Task: estimate the DFT (r2SCAN) result for monoclinic CuAsP [#14].
Answer: volume 17.6 Å³ per atom

Task: estimate the DFT (r2SCAN) result for MoP3 [P21/m].
Answer: energy of formation -0.31 eV per atom

Task: estimate the DFT (r2SCAN) result for AlTaO4 [P21/c].
Answer: net moment 0.00 μB per atom

Q: What does r2SCAN+rVV10 give for Pr2Rh3Ge [R-3m]?
A: The energy of formation is -0.82 eV per atom.

Q: What does rev-vdW-DF2 give for rhombohedral HfBr [#166]?
A: The volume is 24.1 Å³ per atom.

Task: estimate the hybrid DFT (HSE06) result for tetragonal Rb$_2$CaCl$_4$ [#139].
Answer: theoretical band gap 6.27 eV

Task: estimate the r2SCAN+rVV10 result for tetragonal Rb$_4$BaAs$_2$Se [#140].
Answer: net moment 0.00 μB per atom

Q: What does DFT (r2SCAN) give for cubic CsBaIrH$_6$ [#216]?
A: The theoretical band gap is 3.13 eV.